When an N atom (bonded to 2 C and Hf, and to Al of the surface; one of 3 alike) of intact adsorbed Hf(NEtMe)4 on pristine AlN(10$\bar{1}$0) (coverage 0.59 per nm²) is calculated with r2SCAN+rVV10 (remark: partly dissociated, with a bond stretched by over 18%; at best metastable, as a reacted form is lower), the d$_{min}$(N–C) is 1.47 Å, the length of the longest nitrogen–carbon bond is 1.48 Å, the bond distance R(N–Hf) is 2.53 Å, the N–Al(surf) bond length is 1.92 Å and the height relative to the topmost heavy atom of the surface before adsorption is 1.9 Å.
When an N atom (bonded to 2 C and Al) of intact adsorbed Al(NMe2)3 on Ru(0001) surface with a monolayer of hydrogen adsorbed at fcc hollow sites (coverage 0.99 per nm²) is calculated with r2SCAN+rVV10 (remark: a bond of the surface opens), the d$_{min}$(N–C) is 1.44 Å, the length of the longest nitrogen–carbon bond is 1.45 Å, the bond distance R(N–Al) is 1.81 Å and the height relative to the topmost heavy atom of the surface before adsorption is 3.9 Å.
We ran r2SCAN+rVV10 on an N atom (in C9H17N2Zr; bonded to 2 C and Zr; one of 2 alike) of reacted ZrCp(NMe2)3 (split into C9H17FN2Zr (with F from the slab, on F) and C2H6N (on Si)) on Si(100)-(2×1), with one F on each dimer atom (coverage 0.85 per nm²) (remark: other products may be lower) and found that its d$_{min}$(N–C) is 1.44 Å, its length of the longest nitrogen–carbon bond is 1.45 Å, its bond distance R(N–Zr) is 2.05 Å and its height relative to the topmost heavy atom of the surface before adsorption is 3.5 Å.
We ran r2SCAN+rVV10 on an N atom (in C6H18N3O3Ti; bonded to 2 C and Ti; one of 3 alike) of the adsorbed product of the step O-Ti(NMe2)3* + O3 → O-Ti(NMe2)2(NMeCH2-OOOH)* (earlier: Ti(NMe2)4 binds at O-H and loses NMe2 as HNMe2) on hydroxylated anatase TiO2(001), with 4.7 terminal OH per nm² (coverage 0.78 per nm²) (remark: the real surface's full reconstruction is left out; the product may have lower forms) and found that its d$_{min}$(N–C) is 1.39 Å, its length of the longest nitrogen–carbon bond is 1.46 Å, its bond distance R(N–Ti) is 1.94 Å and its height relative to the topmost heavy atom of the surface before adsorption is 2.2 Å.
We ran r2SCAN+rVV10 on an N atom (bonded to 2 C and Al, and to Hf of the surface; one of 2 alike) of intact adsorbed Al(NMe2)3 on hydroxylated monoclinic HfO$_{2}$($\bar{1}$11) surface (2.3 terminal OH/nm², 2.3 bridging OH/nm²) (coverage 0.76 per nm²) and found that its d$_{min}$(N–C) is 1.48 Å, its length of the longest nitrogen–carbon bond is 1.49 Å, its bond distance R(N–Al) is 1.93 Å, its N–Hf(surf) bond length is 2.39 Å and its height relative to the topmost heavy atom of the surface before adsorption is 0.6 Å.
We ran r2SCAN+rVV10 on an N atom (bonded to 2 C and Si, and to Cu of the surface) of intact adsorbed SiH3(NEt2) on bare Cu(111) (coverage 1.14 per nm²) and found that its d$_{min}$(N–C) is 1.48 Å, its length of the longest nitrogen–carbon bond is 1.49 Å, its bond distance R(N–Si) is 1.79 Å, its N–Cu(surf) bond length is 2.22 Å and its height relative to the topmost heavy atom of the surface before adsorption is 2.3 Å.